- SrMgSbF (space group #129), carbon dopant on an antimony site: r²SCAN with HSE06 band edges E_ZPL (hole capture, initial charge -1) 0.97 eV, Franck–Condon shift for hole capture at charge -1 0.44 eV, mean phonon energy E_ph for capture of a hole by the -1 charge state 31 meV, lower-bound Huang-Rhys factor for capture of a hole by the defect with charge -1 14.1, classical barrier for nonradiative hole capture in charge state -1 0.15 eV, peak photon energy emitted if hole capture by the -1 charge state is radiative 0.52 eV